| Crystal | Symmetry | Case | Method | Remark | Energy of substitution [eV] |
|---|---|---|---|---|---|
| SrSi2-type barium silicide | - | antimony replacing silicon, substitution level 1/16 | PW91 | doubtful: it includes the strain energy of another functional's geometry | 0.03 |
| pentatantalum trisilicide | Fmmm | antimony replacing silicon (10-fold site), substitution level 1/12 | SevenNet-0 (machine-learned potential) | - | 1.15 |